DFT results

formula & symmetry & case & theory & remark & result \\
\hline
SnGeSTe & Cm & - & SevenNet-0 (machine-learned potential) & doubtful: it relaxed to a cell whose proportions differ from the given one's by over 8% & average volume per atom 29 Å³/atom \\
tetragonal Al$_{2}$SrTe$_{4}$ & I422, tetragonal & -2.25% (001) biaxial strain, out-of-plane dimension fixed & WC & - & E$_{strain}$ 7.038 meV per atom; average in-plane stress (σ$_{xx}$ + σ$_{yy}$)/2 (tensile > 0) -1.646 GPa \\